Computed values

r2SCAN on HSE06 geometries run on polar orthorhombic HfO2 (No. 29), pair made of an O self-interstitial and an O self-interstitial, charge +1, spin 1/2, about C1 symmetry, nucleus: O with 3 Hf at 2.04 to 2.18 Å, 2.44 Å from the atom with the most spin (remark: this charge is never the stable one; the electron may be partly the host's own) finished: quadrupolar coupling constant χ of oxygen-17 = 1.13 MHz, atomic spin population (Voronoi partitioning) = 0.071 electrons